Within r2SCAN meta-GGA, GdCo2B2C (space group I4/mmm) is found to have a mass density of 7.85 g cm⁻³, an energy above the lowest-energy combination of other phases of 41 meV per atom, an atomization energy per atom of 5.96 eV atom⁻¹ and a density of states at the Fermi energy of 0.37 per eV per atom. Within r2SCAN meta-GGA, Na2Mn2C12O12·2H2O (space group P21/c) is found to have a mass density of 2.33 g cm⁻³, an energy above the lowest-energy combination of other phases of 143 meV per atom and an atomization energy per atom of 5.47 eV atom⁻¹. tetragonal Co8Ni23Pd (space group No. 123) was studied in r2SCAN meta-GGA, where its mass density equals 9.28 g cm⁻³, its energy above the lowest-energy combination of other phases equals 38 meV per atom, its atomization energy per atom equals 4.63 eV atom⁻¹ and its density of states at the Fermi energy equals 0.97 per eV per atom. Within r2SCAN meta-GGA, orthorhombic Sr2PdZn (space group No. 38) is found to have a mass density of 4.90 g cm⁻³, an energy above the lowest-energy combination of other phases of 17 meV per atom, an atomization energy per atom of 2.75 eV atom⁻¹ and a density of states at the Fermi energy of 0.53 per eV per atom. monoclinic Ag4AlF7 (space group No. 12) was studied in r²SCAN+rVV10, where its mass density equals 6.24 g cm⁻³, its energy above the lowest-energy combination of other phases equals 49 meV per atom and its atomization energy per atom equals 3.94 eV atom⁻¹. orthorhombic Ti4BeN2 (space group No. 63) was studied in r2SCAN meta-GGA, where its mass density equals 4.68 g cm⁻³, its energy above the lowest-energy combination of other phases equals -6 meV per atom, its atomization energy per atom equals 5.87 eV atom⁻¹ and its density of states at the Fermi energy equals 0.37 per eV per atom. Within r2SCAN meta-GGA, tetragonal ordered ScIn0.75Ga0.25 (space group No. 123) is found to have a mass density of 5.77 g cm⁻³, an energy above the lowest-energy combination of other phases of 16 meV per atom, an atomization energy per atom of 3.84 eV atom⁻¹ and a density of states at the Fermi energy of 0.55 per eV per atom. CoRu3Ga (space group Cm) was studied in r2SCAN meta-GGA, where its mass density equals 10.90 g cm⁻³, its energy above the lowest-energy combination of other phases equals 191 meV per atom, its atomization energy per atom equals 5.23 eV atom⁻¹ and its density of states at the Fermi energy equals 0.78 per eV per atom. triclinic LaVN3 (space group No. 1) was studied in r2SCAN meta-GGA, where its mass density equals 5.98 g cm⁻³, its energy above the lowest-energy combination of other phases equals 52 meV per atom and its atomization energy per atom equals 5.85 eV atom⁻¹. Within r²SCAN+rVV10, BiTaO4 (space group P-1) is found to have a mass density of 9.36 g cm⁻³, an energy above the lowest-energy combination of other phases of 5 meV per atom and an atomization energy per atom of 6.15 eV atom⁻¹. In the lab, BiTaO4 (phase not stated) shows a density of 9.149 g/cm³ (from XRD lattice parameters). Within r2SCAN meta-GGA, hexagonal TbFe4B (space group No. 191) is found to have a mass density of 8.29 g cm⁻³, an energy above the lowest-energy combination of other phases of 20 meV per atom and a density of states at the Fermi energy of 0.40 per eV per atom. rhombohedral Th2C (space group No. 166) was studied in r²SCAN+rVV10, where its mass density equals 10.64 g cm⁻³, its energy above the lowest-energy combination of other phases equals 41 meV per atom, its atomization energy per atom equals 7.02 eV atom⁻¹ and its density of states at the Fermi energy equals 0.74 per eV per atom. tetragonal ScZr2In (space group No. 123) was studied in DFT (PBEsol), where its mass density equals 6.61 g cm⁻³, its energy above the lowest-energy combination of other phases equals 23 meV per atom and its density of states at the Fermi energy equals 1.10 per eV per atom. Within r2SCAN meta-GGA, triclinic BiMnO(AsO4) (space group No. 2) is found to have a mass density of 6.28 g cm⁻³, an energy above the lowest-energy combination of other phases of 23 meV per atom and an atomization energy per atom of 4.41 eV atom⁻¹. Within r2SCAN meta-GGA, Hf3Cu2Ge3 (space group Cmcm) is found to have a mass density of 11.21 g cm⁻³, an energy above the lowest-energy combination of other phases of 27 meV per atom, an atomization energy per atom of 5.41 eV atom⁻¹ and a density of states at the Fermi energy of 0.43 per eV per atom. Within r2SCAN meta-GGA, hexagonal Ti3Mo2Ge3 (space group No. 193) is found to have a mass density of 7.25 g cm⁻³, an energy above the lowest-energy combination of other phases of 36 meV per atom, an atomization energy per atom of 5.14 eV atom⁻¹ and a density of states at the Fermi energy of 0.57 per eV per atom. triclinic Lu8TiGe3O20 (space group No. 1) (non-spin-polarized) was studied in r2SCAN meta-GGA, where its mass density equals 7.61 g cm⁻³ and its atomization energy per atom equals 6.63 eV atom⁻¹. orthorhombic Ca3Pd6Bi5 (space group No. 71) was studied in r2SCAN meta-GGA, where its mass density equals 9.37 g cm⁻³, its energy above the lowest-energy combination of other phases equals 26 meV per atom, its atomization energy per atom equals 3.61 eV atom⁻¹ and its density of states at the Fermi energy equals 0.42 per eV per atom. Within r2SCAN meta-GGA, rhombohedral Ca2Zn12Al5 (space group No. 166) is found to have a mass density of 5.34 g cm⁻³, an energy above the lowest-energy combination of other phases of 32 meV per atom, an atomization energy per atom of 2.28 eV atom⁻¹ and a density of states at the Fermi energy of 0.23 per eV per atom. Mn4RuGe3 (space group P-31m) was studied in r2SCAN meta-GGA, where its mass density equals 7.72 g cm⁻³, its energy above the lowest-energy combination of other phases equals 4 meV per atom, its atomization energy per atom equals 4.09 eV atom⁻¹ and its density of states at the Fermi energy equals 0.42 per eV per atom. PbGa2O4 (space group Ama2) was studied in r2SCAN meta-GGA, where its mass density equals 6.43 g cm⁻³, its energy above the lowest-energy combination of other phases equals 1 meV per atom and its atomization energy per atom equals 4.68 eV atom⁻¹. Within r²SCAN+rVV10, WTeSe (space group C2/m) is found to have a mass density of 9.03 g cm⁻³, an energy above the lowest-energy combination of other phases of 16 meV per atom, an atomization energy per atom of 4.88 eV atom⁻¹ and a density of states at the Fermi energy of 0.23 per eV per atom. Within revTPSS, orthorhombic ZrTiN (space group No. 59) is found to have a mass density of 5.93 g cm⁻³ and a density of states at the Fermi energy of 0.72 per eV per atom. Within r2SCAN meta-GGA, trigonal MnFeGe (space group No. 156) is found to have a mass density of 7.59 g cm⁻³, an energy above the lowest-energy combination of other phases of 114 meV per atom, an atomization energy per atom of 3.97 eV atom⁻¹ and a density of states at the Fermi energy of 0.43 per eV per atom. Within r2SCAN meta-GGA, beta-divanadium nitride is found to have a mass density of 6.21 g cm⁻³, an atomization energy per atom of 5.80 eV atom⁻¹ and a density of states at the Fermi energy of 0.517 per eV per atom. As measured, V2N (P-31m) has a density of 5.99 g/cm³ (specific gravity). orthorhombic MgAlH5 (space group No. 20) was studied in r2SCAN meta-GGA, where its mass density equals 1.50 g cm⁻³, its energy above the lowest-energy combination of other phases equals 9 meV per atom and its atomization energy per atom equals 2.57 eV atom⁻¹. Within r2SCAN meta-GGA, Ag2CdSiTe3S (space group Cm) is found to have a mass density of 5.53 g cm⁻³, an energy above the lowest-energy combination of other phases of 60 meV per atom and an atomization energy per atom of 2.94 eV atom⁻¹. Within r²SCAN+rVV10, monoclinic Rh3Bi2S2 (space group No. 12) is found to have a mass density of 9.58 g cm⁻³, an atomization energy per atom of 4.53 eV atom⁻¹ and a density of states at the Fermi energy of 0.42 per eV per atom. Within r2SCAN meta-GGA, B2 MnNi (space group No. 221) is found to have a mass density of 7.58 g cm⁻³, an energy above the lowest-energy combination of other phases of -66 meV per atom, an atomization energy per atom of 4.22 eV atom⁻¹ and a density of states at the Fermi energy of 0.50 per eV per atom. Within r²SCAN+rVV10, monoclinic Ag16Hg8CrSn7Se8S24 (space group No. 8) is found to have a mass density of 5.90 g cm⁻³, an energy above the lowest-energy combination of other phases of 51 meV per atom and an atomization energy per atom of 3.10 eV atom⁻¹. Within r2SCAN meta-GGA, monoclinic CaSi7N10 (space group No. 7) is found to have a mass density of 2.94 g cm⁻³, an energy above the lowest-energy combination of other phases of 54 meV per atom and an atomization energy per atom of 5.87 eV atom⁻¹. Within r2SCAN meta-GGA, tetragonal ZrCu2Zn9 (space group No. 141) is found to have a mass density of 7.89 g cm⁻³, an energy above the lowest-energy combination of other phases of 12 meV per atom, an atomization energy per atom of 2.41 eV atom⁻¹ and a density of states at the Fermi energy of 0.17 per eV per atom.